With HSE06, we obtain for Cu2CoSiO5 (C2/m) a calculated minimum direct band gap of 3.48 eV.

Calculations on orthorhombic Zr₂N₂Te (Immm, No. 71) with HSE06 yield a calculated minimum direct band gap of 1.28 eV, a calculated band gap including spin-orbit coupling of 1.08 eV and a calculated minimum direct band gap with spin-orbit coupling of 1.20 eV.